At the DD-PBE0 on HSE06 geometries level, a defect pair of a Mg atom occupying a Hf lattice site and an O monovacancy in HfO2 (space group Pca21) (charge +1, spin 1/2, on the O site with 3 Hf at a mean 2.10 Å, about C1 symmetry, nucleus: Hf with 7 O at 2.04 to 2.24 Å, 2.24 Å from the atom with the most spin) (remark: this charge is never the stable one; the electron may be partly the host's own; the isotropic part lacks core polarization) shows an isotropic ¹⁷⁷Hf hyperfine coupling a of -15.4 MHz and an axial ¹⁷⁷Hf hyperfine coupling b (A∥ = a + 2b) of -0.56 MHz.